Simulation summary

With DFT-LDA, we obtain for SrBaRu2O6 in P4/mmm (remark: doubtful) a net magnetic moment μ of 0.20 μ_B/atom.
With DFT (PBEsol), we obtain for MgNiO2 in C2/m (remark: not the ground state) a net magnetic moment μ of 0.00 μ_B/atom.
With DFT (PBEsol), we obtain for MnFePtNi in Pmm2 a net magnetic moment μ of 0.00 μ_B/atom.
Calculations on ZrTiV2O8 in Cm with DFT (PBEsol) yield a net magnetic moment μ of 0.17 μ_B/atom.
Calculations on Li2CrF5 in C2/c with PBE+U yield a net magnetic moment μ of 0.38 μ_B/atom.
Calculations on VAsCl in P3m1 (+3% equibiaxial strain in (0001)) with DFT-LDA yield a net magnetic moment μ of 0.00 μ_B/atom.
With DFT (PBEsol), we obtain for CoCuNi in P3m1 a net magnetic moment μ of 0.70 μ_B/atom.
With r²SCANh, we obtain for CdCuV2O7 in C2 a net magnetic moment μ of 0.09 μ_B/atom.
Calculations on a sheet of MoVS4 (cell parameters taken from HfVS4) with DFT (r2SCAN) yield a net magnetic moment μ of 0.50 μ_B/atom.
With DFT (r2SCAN), we obtain for Fe in P4_132 a net magnetic moment μ of 2.59 μ_B/atom. Experimentally, Fe (Im-3m) has a saturation moment per atom of 2.216 μB (near 0 K).
With DFT (PBE), we obtain for A15 V3Ga in Pm-3n a net magnetic moment μ of 0.17 μ_B/atom.
With DFT (r2SCAN), we obtain for Fe3CoPtNi in P4mm (+1% equibiaxial strain in (001)) a net magnetic moment μ of 1.99 μ_B/atom.